Calculated properties

Sc2MoC2N (P63/mmc); r2SCAN; net magnetic moment: 0.00 μB/atom
orthorhombic CsAlBi$_4$ (Pnma); r2SCAN+rVV10; net magnetic moment: 0.00 μB/atom
orthorhombic PdPb (Pnma); r2SCAN; net magnetic moment: 0.00 μB/atom
triclinic Cs$_2$CuVTe$_3$S (P-1); r2SCAN; net magnetic moment: 0.00 μB/atom
orthorhombic Rb$_3$MoO$_4$ (Pnma); r2SCAN+U (remark: the magnetic order is undecided); net magnetic moment: 0.12 μB/atom
CuAu-ordered Ga$_{0.5}$Al$_{0.5}$As; r2SCAN; net magnetic moment: 0.00 μB/atom
Heusler ScPd$_2$Sn; PBEsol; net magnetic moment: 0.00 μB/atom
monoclinic Cs$_2$Ag (P2$_1$/m); r2SCAN; net magnetic moment: 0.00 μB/atom
tetragonal ordered Hf$_{0.75}$Zr$_{0.25}$O$_2$ (P-42m); PBEsol; net magnetic moment: 0.00 μB/atom
WO3 (P31m); r2SCAN; net magnetic moment: 0.00 μB/atom
cubic Sr$_8$Zr$_3$TiGe$_4$O$_{24}$ (Pm-3m); PBE0; net magnetic moment: 0.00 μB/atom
Sc9Mg3O2 (P-3m1); r2SCAN; net magnetic moment: 0.00 μB/atom
monoclinic zinc antimonite (P2$_1$/c); r2SCAN+rVV10; net magnetic moment: 0.00 μB/atom
monoclinic Cs$_2$CuCdInS$_4$ (Cc); r2SCAN; net magnetic moment: 0.00 μB/atom
orthorhombic CoNi$_2$Si$_6$ (Immm); r2SCAN; net magnetic moment: 0.00 μB/atom
orthorhombic Ca$_3$Ta$_2$Nb$_4$O$_{12}$ (Pmc2$_1$); r2SCAN; net magnetic moment: 0.00 μB/atom
tetragonal Hf$_2$Co$_2$SnTe (P-4m2); r2SCAN+rVV10; net magnetic moment: 0.00 μB/atom
MgPdO3 (R3c); r2SCAN+rVV10; net magnetic moment: 0.00 μB/atom
chalcopyrite BeGeAs$_2$; r2SCAN+rVV10; net magnetic moment: 0.00 μB/atom
hexagonal PdAg (P6$_3$/mmc); r2SCAN; net magnetic moment: 0.00 μB/atom
rhombohedral BeHg$_6$ (R-3); r2SCAN; net magnetic moment: 0.00 μB/atom
orthorhombic Cs$_4$Zn$_5$BeTe$_8$ (I222); r2SCAN; net magnetic moment: 0.00 μB/atom
rhombohedral CaZnSi$_7$P$_2$ (R3m); HSE06; net magnetic moment: 0.00 μB/atom
LiZnSCl (R3m); r2SCAN; net magnetic moment: 0.00 μB/atom
triclinic NiSnGe$_2$O$_7$ (P1); r2SCAN+U (remark: the magnetic order is undecided); net magnetic moment: 0.00 μB/atom
rhombohedral SrCd(CN$_2$)$_2$ (R-3m); HSE06; net magnetic moment: 0.00 μB/atom
tetragonal Ti$_2$ONF$_2$ (P4/mmm); r2SCAN; net magnetic moment: 0.00 μB/atom
tetragonal Zr$_{13}$Re$_2$ (I4/m); r2SCAN; net magnetic moment: 0.00 μB/atom
MgRu (P4/mmm); r2SCAN (remark: the magnetic order is undecided); net magnetic moment: 0.00 μB/atom
rhombohedral Dy$_2$Ir$_3$Al (R-3m); r2SCAN (remark: 4f moments left out); net magnetic moment: 0.00 μB/atom
monoclinic praseodymium orthoborate (C2/c); HSE06 (remark: 4f moments left out); net magnetic moment: 0.00 μB/atom
tetragonal gallium monophosphide (P4$_2$/mnm); r2SCAN; net magnetic moment: 0.00 μB/atom